Within HSE06, Ge3SeTe2 (Pmmn) (-2.4% uniaxial deformation along [100]) is found to have a calculated smallest direct gap of 0.637 eV.
PtS6SnTi (P3m1) was studied in LDA (remark: doubtful: it includes the strain energy of another functional's geometry), where its formation energy equals -0.8 eV per atom.
Cu5NiRh4 (P3m1) was studied in HSE06, where its density of states within about 0.2 eV of the Fermi level equals 0.442 states/eV per atom, its spin polarisation near the Fermi level equals 1.74 % and its largest spin moment on one atom equals 1.172 μB.
Co2HfMoSi4 (Pmmm) was studied in HSE06, where its lowest optical phonon at the zone centre (negative if imaginary) equals -82.73 cm⁻¹.
Within PBEsol, wurtzite-derived beryllium silicon nitride (uniaxial [010] strain of -2.4%, laterally clamped) is found to have an energy relative to the unstrained cell of 7.469 meV/atom and a uniaxial stress, positive in tension of -11.98 GPa.
Sc2PtAl4Si2 (I4/mmm) was studied in OFR2, where its density of states within about 0.2 eV of the Fermi level equals 0.404 states/eV per atom.
TiNi (R-3m) was studied in r2SCAN, where its formation energy equals -0.1 eV per atom. In experiments on TiNi (CsCl type, Pm-3m), the formation enthalpy is -15.9 kcal/mol, or -0.345 eV/atom (298 K).
ZrTiV3Fe (R3m) was studied in r2SCAN, where its density of states within about 0.2 eV of the Fermi level equals 0.916 states/eV per atom.